Simulation summary

Ir₂SnTi₂ [P4/mbm] / r2SCAN meta-GGA / mean Bader basin volume V_Bader of Ti: 9.4 Å³ / mean Bader basin volume V_Bader of Ir: 21.8 Å³ / mean Bader basin volume V_Bader of Sn: 20.6 Å³